Compound & Space group & System & Method & Result \\
\hline
normal spinel Al$_2$MgO$_4$ & - & substitutional vanadium on the Mg site & DD-RSH-CAM & distance from the V atom to its nearest neighbour, O (charge 0) 2.01 Å; displacement of the V atom from the lattice site (charge 0) 0.03 Å; distance from the V atom to its nearest neighbour, O (charge -1) 1.99 Å; displacement of the V atom from the lattice site (charge -1) 0.30 Å \\
Dy$_2$O$_3$ & Ia$\bar{3}$, No. 206 & substitutional vanadium on the Dy site, on the 24d site with 6 O neighbours at a mean 2.28 Å & r²SCAN & distance from the V atom to its nearest neighbour, O (charge +2) 1.78 Å; displacement of the V atom from the lattice site (charge +2) 0.20 Å; distance from the V atom to its nearest neighbour, O (charge -1) 2.22 Å; displacement of the V atom from the lattice site (charge -1) 0.07 Å \\